Within LDA, Li6F5Br (P2/m) (at 6 GPa) (remark: doubtful) is found to have a hole conductivity effective mass (directional harmonic mean) of 0.540 m₀.

Sn2As2O7 (P21/c) was studied in PBEsol, where its hole conductivity effective mass (directional harmonic mean) equals 1.721 m₀.

Within LDA, monoclinic GaAlO3 (Cm, No. 8) (+1.2% shear strain between [001] and [010]) is found to have a hole conductivity effective mass (directional harmonic mean) of 3.598 m₀.

Within LDA+U, triclinic TiSn2SiO8 (P-1, No. 2) is found to have a hole conductivity effective mass (directional harmonic mean) of 1.664 m₀.

Within WC, rhombohedral barium titanium oxide (R3m, No. 160) (+1.6% biaxial strain in the (10-10) plane) (remark: doubtful) is found to have a hole conductivity effective mass (directional harmonic mean) of 1.305 m₀.

monoclinic ordered Ta0.25Nb0.75N (C2, No. 5) was studied in PBE (remark: doubtful: the k-points may have missed a band edge, or a crossing of bands), where its hole conductivity effective mass (directional harmonic mean) equals 0.808 m₀.

Within vdW-DF-cx, tetragonal CaY2Ta2O9 (I4/mmm, No. 139) (at 4 GPa) is found to have a hole conductivity effective mass (directional harmonic mean) of 1.849 m₀.

Within PBEsol, Li2CdZnF6 (R3) (-1% biaxial strain in the (11-20) plane) (remark: doubtful) is found to have a hole conductivity effective mass (directional harmonic mean) of 4.087 m₀.